Relaxed structures from a DFT study of Y on Hf's site in a stack of amorphous HfO2 and amorphous SiO2 between TiN(001) electrodes with 1.7 more O per nm²

They can include metastable forms and reference structures, such as a clean host or a free molecule. Learned potentials proposed many of the starting structures, and made any amorphous part.

A periodic cell (Hf34N65O122Si24Ti65Y), relaxed in r2SCAN:
311
Lattice="10.79 0 0 0 10.79 0 -0.2897 2.055 31.5144" pbc="T T T"
N 6.425 0.276 0.041
N 3.974 1.928 0.042
N 5.577 4.401 0.016
N 0.606 7.706 0.001
N 8.898 9.391 0.029
N 2.287 10.203 0.028
N 8.098 2.725 0.096
Ti 3.528 3.996 0.136
N 9.74 5.262 0.065
Ti 1.044 5.678 0.131
Ti 5.157 6.475 0.138
N 7.229 6.864 0.064
Ti 2.689 8.125 0.135
N 4.726 8.532 0.055
Ti 4.347 10.614 0.072
Ti 6.005 2.314 0.157
Ti 6.46 0.246 2.139
N 8.518 0.67 2.091
Ti 10.586 1.085 2.065
N 1.854 1.499 2.068
Ti 3.904 1.896 2.122
N 6.022 2.323 2.119
Ti 8.154 2.735 2.115
N 10.17 3.161 2.079
Ti 1.414 3.525 2.123
N 3.519 3.985 2.115
N 7.674 4.809 2.099
Ti 9.71 5.233 2.113
N 1.02 5.648 2.102
Ti 3.098 6.058 2.12
N 5.186 6.48 2.117
Ti 7.291 6.904 2.118
N 9.327 7.314 2.087
Ti 0.557 7.746 2.128
N 2.677 8.144 2.105
Ti 4.791 8.568 2.144
N 6.852 8.969 2.084
Ti 8.917 9.393 2.104
N 0.193 9.809 2.062
Ti 2.247 10.255 2.113
N 4.356 10.629 2.107
Ti 5.638 4.409 2.155
N 10.583 1.088 4.221
N 3.931 1.913 4.242
Ti 6.022 2.319 4.217
N 8.096 2.74 4.238
N 1.441 3.571 4.227
Ti 3.513 3.989 4.216
N 5.604 4.401 4.235
N 9.745 5.233 4.225
Ti 1.037 5.658 4.198
N 3.106 6.065 4.247
Ti 5.176 6.479 4.216
N 7.266 6.891 4.24
N 0.616 7.731 4.217
Ti 2.689 8.136 4.224
N 4.78 8.553 4.233
Ti 6.863 8.974 4.223
N 8.924 9.384 4.217
Ti 0.2 9.803 4.223
N 2.275 10.222 4.227
Ti 4.357 10.635 4.22
N 6.441 11.038 4.233
Ti 8.513 0.676 4.284
Ti 1.861 1.499 4.27
Ti 10.159 3.154 4.272
Ti 7.684 4.809 4.266
Ti 9.335 7.305 4.27
N 6.016 2.321 6.337
Ti 1.419 3.58 6.338
N 3.513 3.994 6.326
Ti 5.6 4.414 6.315
Ti 9.75 5.236 6.326
N 5.193 6.478 6.328
Ti 0.623 7.729 6.312
N 2.707 8.142 6.338
Ti 4.802 8.54 6.317
Ti 8.936 9.376 6.329
Ti 2.276 10.218 6.337
N 4.363 10.628 6.345
Ti 6.453 11.016 6.322
N 8.514 0.665 6.369
Ti 10.589 1.07 6.366
N 1.857 1.503 6.363
Ti 3.931 1.935 6.393
Ti 8.085 2.747 6.368
N 10.155 3.154 6.389
N 7.676 4.813 6.368
N 1.032 5.656 6.352
Ti 3.127 6.058 6.393
Ti 7.256 6.891 6.381
N 9.344 7.304 6.378
N 6.867 8.966 6.388
N 0.215 9.797 6.365
Ti 4.401 10.561 8.34
Ti 8.497 0.624 8.44
Ti 1.816 1.515 8.425
Ti 6.008 2.327 8.421
N 1.413 3.61 8.446
Ti 3.5 4.013 8.385
N 5.58 4.406 8.36
N 9.758 5.226 8.41
Ti 5.205 6.491 8.406
N 0.638 7.721 8.412
Ti 2.717 8.166 8.422
N 4.816 8.572 8.399
N 8.96 9.374 8.414
N 6.42 11.024 8.432
N 10.59 1.062 8.52
N 3.924 1.903 8.513
Ti 10.164 3.212 8.461
Ti 7.667 4.767 8.457
Ti 0.99 5.685 8.454
N 7.278 6.888 8.544
Ti 9.398 7.3 8.463
Ti 0.237 9.731 8.469
N 2.327 10.222 8.475
N 8.079 2.732 8.584
N 3.126 6.066 8.558
Ti 6.88 9.031 8.557
O 5.918 2.446 10.422
O 2.911 8.043 10.443
O 7.621 4.759 10.482
O 5.236 6.451 10.52
O 0.505 9.712 10.462
O 8.431 11.464 10.459
O 1.804 1.891 10.572
O 10.126 3.113 10.643
O 3.216 4.009 10.575
O 1.074 5.789 10.596
O 9.288 7.092 10.556
O 7.171 8.894 10.587
Hf 3.906 2.034 10.665
Hf 7.226 6.786 10.737
Hf 3.309 6.096 10.75
Hf 7.841 2.745 10.965
Y 10.645 0.924 11.096
O 3.953 10.793 11.295
Hf 1.075 3.883 11.386
Hf 2.205 9.628 11.436
Hf 7.886 10.199 12.031
Hf 10.511 7.021 12.064
O 6.763 1.153 12.506
O 1.446 8.031 12.585
O 9.282 1.146 12.745
O 4.127 2.19 12.681
O 10.566 5.017 12.674
O 2.625 5.439 12.705
O 9.437 8.922 12.687
O 1.333 10.992 12.678
O 7.949 3.525 12.865
O 7.191 6.699 12.854
O 6.118 9.527 12.931
O 5.101 4.572 13.041
Hf 4.908 11.174 13.238
O 1.54 2.962 13.316
O 4.228 7.662 13.642
Hf 3.457 3.783 13.816
Hf 6.804 4.879 13.808
Hf 2.454 7.038 14.022
Hf 7.984 1.789 14.113
O 10.168 6.977 14.188
Hf 6.122 7.944 14.173
O 3.324 10.321 14.293
Hf 1.774 1.037 14.429
O 8.181 10.416 14.457
Hf 10.414 4.906 14.678
Hf 9.741 9.025 14.71
O 3.516 2.019 15.018
O 5.929 11.64 14.976
O 9.587 3.037 15.097
O 0.087 10.758 15.118
O 6.666 3.279 15.172
O 1.533 5.533 15.151
O 5.973 6.198 15.206
O 1.635 8.415 15.365
O 8.403 5.257 15.536
O 7.922 8.197 15.533
O 4.118 4.246 15.723
O 5.42 9.102 15.768
Hf 3.44 9.272 16.144
O 8.11 1.519 16.246
O 1.188 2.093 16.272
Hf 5.049 2.293 16.268
O 3.374 7.025 16.305
Hf 7.053 10.331 16.279
Hf 10.15 1.188 16.626
O 10.215 8.062 16.715
Hf 8.112 3.553 16.787
O 10.496 5.523 16.85
Hf 4.909 5.717 16.805
Hf 1.246 6.913 16.831
O 2.982 10.97 16.909
Hf 8.551 6.793 16.963
O 8.997 10.272 17.19
O 6.114 3.932 17.511
O 5.997 11.613 17.546
O 6.609 6.784 17.704
O 9.796 2.869 17.761
Hf 2.142 1.664 18.031
O 4.016 2.58 18.108
O 1.404 8.537 18.2
O 6.84 9.34 18.167
O 0.43 11.143 18.187
O 8.526 5.002 18.323
O 4.016 9.033 18.449
Hf 10.225 9.306 18.462
Hf -0.052 4.391 18.636
O 1.496 5.857 18.614
O 4.309 6.266 18.665
O 9.058 7.499 19.011
Hf 5.601 7.95 19.04
O 1.415 3.221 19.098
O 7.469 2.145 19.163
Hf 5.753 3.084 19.312
Hf 6.984 10.995 19.329
Hf 2.458 9.227 19.733
O 2.675 11.367 19.887
O 8.931 10.345 20
Hf 2.851 5.759 20.078
Hf 8.29 5.976 20.147
O 5.279 12.021 20.15
O 0.406 9.346 20.432
O 6.938 4.324 20.588
O 4.475 4.516 20.583
O 10.045 4.82 20.579
O 6.187 6.676 20.604
O 6.212 9.389 20.602
O 3.06 7.618 20.661
Si 3.875 11.729 20.912
Si 9.96 10.06 21.245
Si 5.769 5.24 21.279
O 1.623 5.198 21.556
O 4.067 10.272 21.643
O 3.712 2.167 21.948
Si 0.211 4.58 21.968
Si 5.617 9.819 22.038
O 10.501 11.37 21.98
O 8.302 6.29 22.068
O 0.335 3.014 22.326
O 9.264 9.079 22.326
O 6.463 11.128 22.515
O 5.641 5.186 22.869
Si 0.397 1.583 23.037
O 5.591 8.728 23.214
O 10.28 5.224 23.263
O 1.932 11.915 23.331
Si 3.324 1.906 23.533
O 6.509 2.799 23.499
Si 8.839 5.926 23.534
O 0.61 8.444 23.66
Si 9.786 8.653 23.814
Si 6.18 12.044 23.849
O 3.159 9.188 24.034
Si 6.338 4.317 24.07
O 4.577 11.862 24.147
O 7.79 4.976 24.335
O 9.058 7.315 24.326
O 3.139 3.203 24.471
Si 4.588 8.555 24.474
O 10.475 12.239 24.479
Si 1.738 8.886 24.742
O 4.306 6.998 24.805
O 9.53 9.832 24.876
O 7.069 11.489 25.035
O 5.362 4.27 25.36
O 1.238 10.233 25.458
Si -0.226 10.936 25.47
Si 3.82 3.925 25.778
O 1.954 7.681 25.806
O 5.128 9.189 25.863
O 2.94 5.241 26.097
Si 3.282 6.792 26.073
Si 7.167 11.583 26.661
O 7.893 2.205 26.949
O 10.261 11.344 26.966
O 7.873 10.204 27.133
O 3.768 3.121 27.16
O 5.638 11.732 27.186
O 4.019 7.367 27.406
Si 4.933 8.72 27.434
O 8.238 4.805 27.579
O 8.694 7.496 27.596
O 1.723 12.43 27.639
O 10.207 3.011 27.816
Si 8.606 3.261 27.966
Si 0.143 12.367 28.036
O 6.34 8.461 28.139
Si 7.928 8.879 28.096
O 4.187 9.89 28.293
Si 2.848 2.54 28.376
Si 8.564 6.12 28.515
Si 5.025 11.273 28.614
O 3.954 12.389 29.21
O 2.11 3.514 29.403
O 9.833 5.64 29.425
O 8.121 2.904 29.46
O 7.372 6.495 29.55
O 8.698 9.286 29.452
O -0.057 11.804 29.506
O 6.269 11.051 29.573
Ti 9.931 5.261 31.249
Ti 8.192 2.759 31.281
Ti 1.646 3.567 31.276
Ti 8.992 9.34 31.263
Ti 7.332 6.833 31.362
Ti 6.548 11.051 31.434
Ti -0.09 11.83 31.351
N 10.311 3.18 31.5
N 1.174 5.631 31.493
N 2.812 8.12 31.485

A periodic cell (Hf34N65O122Si24Ti65Y), relaxed in r2SCAN:
311
Lattice="10.79 0 0 0 10.79 0 -0.2897 2.055 31.5144" pbc="T T T"
N 6.411 0.328 0.038
N 3.959 1.981 0.038
N 5.564 4.455 0.011
N 0.594 7.758 0.002
N 8.885 9.445 0.029
N 2.273 10.258 0.029
N 8.084 2.774 0.097
Ti 3.513 4.05 0.132
N 9.729 5.311 0.063
Ti 1.031 5.731 0.128
Ti 5.144 6.529 0.134
N 7.216 6.915 0.062
Ti 2.674 8.179 0.134
N 4.713 8.586 0.055
Ti 4.336 10.664 0.071
Ti 5.99 2.367 0.155
Ti 6.445 0.303 2.138
N 8.504 0.726 2.091
Ti 10.574 1.14 2.067
N 1.84 1.555 2.07
Ti 3.889 1.95 2.121
N 6.007 2.378 2.118
Ti 8.138 2.788 2.111
N 10.157 3.215 2.076
Ti 1.402 3.579 2.119
N 3.505 4.041 2.111
Ti 5.623 4.464 2.15
N 7.66 4.864 2.095
Ti 9.697 5.286 2.111
N 1.006 5.704 2.099
Ti 3.083 6.115 2.116
N 5.172 6.536 2.113
Ti 7.276 6.959 2.114
N 9.313 7.37 2.083
Ti 0.545 7.805 2.127
N 2.662 8.201 2.105
Ti 4.775 8.625 2.142
N 6.838 9.024 2.083
Ti 8.902 9.449 2.103
N 0.179 9.865 2.062
Ti 2.234 10.312 2.111
N 4.341 10.685 2.107
N 6.426 0.307 4.233
N 10.568 1.147 4.223
N 3.915 1.972 4.241
Ti 6.005 2.377 4.214
N 8.08 2.798 4.236
N 1.425 3.629 4.223
Ti 3.495 4.047 4.214
N 5.587 4.461 4.229
N 9.729 5.292 4.22
Ti 1.02 5.717 4.197
N 3.09 6.126 4.239
Ti 5.161 6.539 4.212
N 7.251 6.951 4.233
N 0.6 7.792 4.215
Ti 2.673 8.199 4.223
N 4.764 8.614 4.231
Ti 6.848 9.035 4.22
N 8.909 9.445 4.216
Ti 0.185 9.866 4.225
N 2.259 10.283 4.233
Ti 4.34 10.695 4.224
Ti 8.496 0.734 4.283
Ti 1.847 1.557 4.277
Ti 10.144 3.211 4.265
Ti 7.669 4.868 4.262
Ti 9.319 7.366 4.262
N 5.998 2.383 6.333
Ti 1.4 3.641 6.337
N 3.494 4.057 6.318
Ti 5.582 4.473 6.307
Ti 9.732 5.298 6.316
N 1.014 5.721 6.341
N 5.176 6.542 6.318
Ti 0.605 7.799 6.309
N 2.69 8.209 6.334
Ti 4.783 8.61 6.315
Ti 8.921 9.444 6.327
N 4.345 10.692 6.35
Ti 6.435 11.081 6.325
N 8.496 0.727 6.375
Ti 10.569 1.133 6.363
N 1.839 1.566 6.371
Ti 3.915 1.995 6.391
Ti 8.068 2.806 6.371
N 10.137 3.216 6.385
N 7.658 4.876 6.357
Ti 3.109 6.126 6.38
Ti 7.239 6.955 6.369
N 9.326 7.369 6.369
N 6.85 9.03 6.383
N 0.197 9.864 6.372
Ti 2.258 10.282 6.354
Ti 1.793 1.587 8.435
Ti 5.98 2.393 8.413
N 1.389 3.676 8.449
Ti 3.481 4.08 8.374
N 5.561 4.471 8.351
Ti 7.651 4.839 8.434
N 9.739 5.291 8.397
Ti 0.964 5.753 8.431
Ti 5.196 6.555 8.389
N 0.618 7.797 8.407
Ti 2.701 8.236 8.415
N 4.803 8.637 8.39
N 8.94 9.441 8.413
Ti 4.39 10.633 8.352
N 6.405 11.09 8.439
Ti 8.484 0.685 8.458
N 10.57 1.134 8.517
N 3.902 1.974 8.515
Ti 10.147 3.268 8.459
N 3.108 6.14 8.528
N 7.26 6.951 8.53
Ti 9.376 7.372 8.455
Ti 6.86 9.091 8.548
Ti 0.206 9.81 8.485
N 2.309 10.29 8.539
N 8.058 2.796 8.577
O 5.895 2.518 10.43
O 2.929 8.134 10.431
O 8.437 0.747 10.493
O 3.196 4.091 10.527
O 7.608 4.828 10.47
O 1.052 5.899 10.545
O 5.227 6.508 10.505
O 9.261 7.171 10.506
O 0.418 9.826 10.491
O 1.788 1.955 10.608
O 10.096 3.159 10.639
O 7.145 8.946 10.572
Hf 3.889 2.134 10.683
Hf 3.297 6.171 10.708
Hf 7.213 6.842 10.736
Hf 7.82 2.828 10.904
Y 10.643 1.018 11.201
Hf 2.211 9.768 11.314
O 3.99 10.881 11.255
Hf 1.034 4.011 11.355
Hf 10.518 7.122 12
Hf 7.856 10.206 12.04
O 6.734 1.141 12.527
O 10.411 5.129 12.538
O 1.457 8.174 12.487
O 2.614 5.531 12.608
O 4.016 2.273 12.69
O 9.365 8.847 12.695
O 9.298 0.995 12.838
O 7.939 3.476 12.841
O 7.17 6.692 12.839
O 1.499 11.045 12.797
O 6.065 9.523 12.932
O 5.043 4.59 13.176
Hf 4.883 11.23 13.231
O 1.302 3.374 13.368
Hf 6.821 4.865 13.801
O 4.225 7.602 13.795
Hf 3.355 3.841 13.904
Hf 2.376 7.119 13.914
Hf 7.983 1.738 14.114
O 10.481 6.994 14.167
Hf 6.137 7.939 14.177
O 3.509 10.157 14.348
Hf 10.653 4.716 14.499
O 8.123 10.332 14.486
Hf 9.723 8.924 14.712
Hf 1.929 11.425 14.732
O 3.509 1.973 14.999
O 5.929 11.618 15
O 9.629 2.976 15.056
O 1.739 5.483 15.073
O 6.707 3.258 15.16
O 6.034 6.167 15.241
O 0.072 10.586 15.192
O 8.486 5.221 15.449
O 1.772 8.367 15.436
O 7.986 8.07 15.503
O 4.148 4.175 15.802
O 5.536 9.022 15.845
O 8.145 1.479 16.235
Hf 3.577 9.078 16.248
O 1.206 1.973 16.288
Hf 5.09 2.279 16.257
Hf 7.078 10.322 16.332
O 3.451 6.946 16.496
Hf 10.157 1.091 16.656
Hf 8.216 3.547 16.685
O 10.631 5.353 16.746
O 10.268 7.957 16.714
Hf 4.996 5.647 16.842
Hf 1.322 6.8 16.808
O 2.819 10.81 16.763
Hf 8.616 6.7 16.916
O 9.003 10.186 17.221
O 6.199 3.832 17.524
O 6.058 11.618 17.599
O 9.814 2.782 17.749
O 6.698 6.717 17.753
Hf 2.171 1.551 18.051
O 4.036 2.445 18.088
O 1.424 8.405 18.241
O 6.848 9.286 18.202
O 0.437 11.047 18.218
O 8.619 4.941 18.265
O 4.046 8.981 18.459
Hf 10.253 9.196 18.474
Hf -0.001 4.303 18.591
O 1.57 5.738 18.594
O 4.411 6.172 18.725
O 9.116 7.422 19.011
O 1.428 3.09 19.083
Hf 5.645 7.868 19.074
O 7.541 2.009 19.331
Hf 5.836 2.948 19.306
Hf 7.025 10.888 19.409
Hf 2.465 9.108 19.763
O 2.696 11.251 19.881
O 8.962 10.223 20.029
Hf 2.91 5.649 20.074
Hf 8.336 5.897 20.117
O 5.283 11.917 20.171
O 10.092 4.741 20.544
O 0.437 9.236 20.46
O 6.99 4.251 20.552
O 4.527 4.393 20.577
O 6.24 6.6 20.621
O 3.112 7.511 20.669
O 6.226 9.293 20.652
Si 3.879 11.636 20.924
Si 5.814 5.149 21.254
Si 9.996 9.961 21.27
O 1.669 5.088 21.538
O 4.07 10.188 21.674
O 3.686 2.082 21.943
Si 0.243 4.493 21.941
O 8.369 6.225 22.037
O 10.551 11.28 21.974
Si 5.621 9.747 22.075
O 0.344 2.929 22.313
O 9.289 9.011 22.367
O 6.472 11.061 22.529
O 5.676 5.127 22.846
Si 0.404 1.507 23.043
O 10.324 5.15 23.239
O 5.604 8.678 23.267
O 1.934 11.863 23.385
Si 3.327 1.859 23.54
O 6.515 2.745 23.474
Si 8.883 5.851 23.509
O 0.631 8.393 23.704
Si 6.187 11.998 23.848
Si 9.805 8.58 23.854
Si 6.363 4.262 24.052
O 3.167 9.155 24.081
O 4.585 11.82 24.151
O 7.827 4.899 24.302
O 9.091 7.224 24.332
O 3.162 3.173 24.46
Si 4.596 8.524 24.522
O 10.445 12.157 24.465
Si 1.747 8.848 24.792
O 4.326 6.968 24.854
O 9.53 9.746 24.928
O 7.076 11.473 25.047
O 5.388 4.23 25.345
O 1.229 10.192 25.503
Si 10.549 10.883 25.491
Si 3.843 3.895 25.767
O 1.971 7.648 25.86
O 5.129 9.171 25.905
O 2.965 5.208 26.111
Si 3.301 6.76 26.119
Si 7.15 11.59 26.673
O 7.857 2.223 26.959
O 10.245 11.344 26.973
O 3.782 3.093 27.151
O 7.865 10.222 27.151
O 5.614 11.721 27.184
O 4.034 7.343 27.453
Si 4.931 8.711 27.477
O 8.226 4.832 27.576
O 8.689 7.521 27.603
O 1.704 12.451 27.63
O 10.184 3.025 27.792
Si 8.586 3.285 27.959
Si 0.125 12.386 28.026
Si 7.926 8.901 28.115
O 6.34 8.482 28.184
O 4.177 9.884 28.326
Si 2.838 2.55 28.367
Si 8.558 6.143 28.516
Si 5.007 11.279 28.621
O 3.931 12.393 29.213
O 2.111 3.54 29.389
O 9.827 5.667 29.425
O 8.113 2.943 29.461
O 8.703 9.319 29.462
O -0.07 11.847 29.507
O 7.367 6.52 29.552
O 6.261 11.089 29.575
Ti 8.177 2.809 31.281
Ti 1.639 3.615 31.26
Ti 9.921 5.307 31.254
Ti 8.984 9.39 31.273
Ti -0.107 11.887 31.349
Ti 7.32 6.883 31.358
Ti 6.537 11.104 31.435
N 10.3 3.23 31.498
N 1.163 5.681 31.489
N 2.798 8.173 31.483
